First-principles data

orthorhombic InGa$_4$P$_2$N$_2$Sb (Imm2, no. 44) was studied in SCAN+rVV10 (remark: doubtful: it includes the strain energy of another functional's geometry), where its enthalpy of mixing ΔH$_{mix}$ from the Imm2 end members InGa$_4$P$_4$Sb and InGa$_4$N$_4$Sb equals 126.9 meV/atom.